LAK run on hexagonal ordered TaW0.5Mo0.5Se4 (P-6m2, #187) finished: density of states within about 0.4 eV of the Fermi level = 0.340 states/eV per atom
hybrid DFT (HSE06) run on orthorhombic Ca2O4Zr(100) surface (Pbam, #55), d_slab = 8.5 Å finished: electron affinity = 3.0 eV
HSE06+D3 run on rhombohedral HfSe6Sn2 (R-3, #148), ultrathin sheet, layer number N = 1 finished: ionization energy = 6.7 eV
hybrid DFT (HSE06) run on orthorhombic CoCuMgO4 (Imma, #74), V_Co (q = 0), supercell size: 28 atoms (remark: doubtful: the run may have ended in a false, metastable or unconverged electronic or spin state) finished: calculated widest gap near the Fermi level = 0.578 eV, calculated gap between filled and empty levels = 0.000 eV, largest spin moment on one atom = 1.113 μB
DFT (r2SCAN) run on MgPdGa, (10-10) film, about 8 Å thick (on the ordered crystal's own axes), with In for the outermost Ga finished: work function = 4.2 eV
DFT (PBEsol) run on monoclinic AlAsB2PSb (Cm, #8) (remark: doubtful) finished: electron effective mass = 0.38 electron masses
hybrid DFT (HSE06) run on rhombohedral InNi3Se2Sn (R-3m, #166), V_Sn (q = 0), supercell size: 28 atoms finished: density of states within about 0.4 eV of the Fermi level = 0.342 states/eV per atom
rev-vdW-DF2 run on WHg2TlF6 (Immm) finished: density of states within about 0.2 eV of the Fermi level = 1.552 states/eV per atom
hybrid DFT (HSE06) run on triclinic copper tungstate(110) surface, d_slab = 6.9 Å (remark: not the ground state) finished: mean distance to the nearest neighbour = 1.815 Å, distance between the film's outermost nuclei = 6.383 Å, shortest distance between two atoms = 1.728 Å
DFT (PBEsol) run on Ru6CoAg (P4/mmm), Zn substituting for Ag, 1 in 4 finished: density of states within about 0.4 eV of the Fermi level = 1.282 states/eV per atom
hybrid DFT (HSE06) run on Ga5PAs3Sb (R3m), (11-20) surface, 4.0 Å film finished: calculated band gap = 2.2 eV
hybrid DFT (HSE06) run on tetragonal Au5Ba2Ga(100) surface (I4mm, #107), d_slab = 16.3 Å finished: calculated band gap = 0.0 eV
DSH run on Rb2MgI4 (I4/mmm) finished: calculated band gap = 4.8 eV
r2SCAN+D3(BJ)-ATM run on tetragonal Al2CaZn4(101) surface (I4/mmm, #139), d_slab = 12.3 Å finished: calculated band gap = 0.0 eV
DFT (r2SCAN) run on monoclinic AlCu4Ti2W (P2_1/m, #11) finished: lattice constant a = 5.875 Å, lattice constant b = 3.311 Å, lattice constant c = 11.37 Å, density = 8.416 g/cm³, mean distance to the nearest neighbour = 2.559 Å, β of the conventional cell = 90.05 °
DFT (PBEsol) run on rhombohedral Al3Ca2Pd (R-3m, #166), Al_Ca (q = 0), 24-atom host supercell, chemical potentials taken from the elemental phases finished: formation energy = 1.3 eV
hybrid DFT (HSE06) run on α-Cs2CdI4 (P21/m), neutral I vacancy (3-fold site), 28-atom cell finished: calculated widest gap near the Fermi level = 1.763 eV, calculated gap between filled and empty levels = 1.286 eV, net spin moment of the cell = 1 μB, largest spin moment on one atom = 0.230 μB
DFT (PBEsol) run on tetragonal Ba2Lu2O5 (P4/mmm, #123), Sc_Lu, 1/8 substitution finished: calculated widest gap near the Fermi level = 2.127 eV, calculated gap between filled and empty levels = 2.127 eV
DFT (r2SCAN) run on orthorhombic ordered Si1.5Ge0.5C (Pmn2_1, #31) finished: lattice constant a = 3.121 Å, lattice constant b = 10.79 Å, lattice constant c = 4.567 Å
r2SCAN+SOC run on monoclinic HfP6Y5 (C2/m, #12), S_P (site 1 of 2), 1/18 substitution (remark: doubtful: the average over energy may be far from the value at the Fermi level itself, and can even change the other way) finished: density of states within about 0.4 eV of the Fermi level = 0.195 states/eV per atom
hybrid DFT (HSE06) run on orthorhombic Al2GaLaPd(010) surface (Imm2, #44), d_slab = 8.7 Å finished: work function = 3.9 eV
hybrid DFT (HSE06) run on W3MoSSe7 (Pm), neutral Se vacancy (site 4 of 7), 24-atom cell finished: calculated widest gap near the Fermi level = 0.731 eV, calculated gap between filled and empty levels = 0.731 eV
r2SCAN+D3(BJ)-ATM run on monoclinic Al3As2Sb (Pm, #6), V_As (q = 0) (site 1 of 4), 48-atom host supercell, chemical potentials taken from the elemental phases (remark: doubtful: it includes the strain energy of another functional's geometry) finished: formation energy = 4.3 eV
DFT (r2SCAN) run on orthorhombic Ga2Ir2NiSiTi3 (Amm2, #38) finished: elastic Debye temperature = 432.0 K
PET-MAD-S 1.6 (machine-learned potential) run on monoclinic ordered Cd1.5Hg0.5GeTe4 (C2, #5) finished: bulk modulus = 25 GPa
PBEsol0 run on monoclinic rhenium dioxide trifluoride (P2_1/c, #14), Cl_O (site 2 of 2), 1/16 substitution (remark: doubtful: the result may have an error that comes from the set-up or the analysis) finished: largest spin moment on one atom = 0.432 μB
DFT (PBEsol) run on Ta3Mo (P-1), neutral Ta vacancy (site 3 of 3), 32-atom cell, Ta-rich finished: formation energy = 3.5 eV
DFT (PBEsol) run on Ti2InAl (P4/mmm), (110) surface, 8.1 Å film finished: work function = 4.1 eV
rev-vdW-DF2 run on 1T-PtSe2 (P-3m1), sheet, 2 layers finished: mean distance to the nearest neighbour = 2.527 Å
SevenNet-0 (machine-learned potential) run on LaMn2BSi2 (P4/mmm), neutral Si-on-B antisite, 24-atom cell, from the pure elements finished: formation energy = 1.9 eV
HSE03 run on AlNbO4 (P2/c), (001) surface, 7.3 Å film finished: calculated smallest direct gap = 4.008 eV
rev-vdW-DF2 run on hexagonal Ba3CaGa3 (P6_3/mmc, #194), V_Ca (q = 0), 42-atom host supercell, chemical potentials taken from the elemental phases (remark: doubtful: it includes the strain energy of another functional's geometry) finished: formation energy = 0.6 eV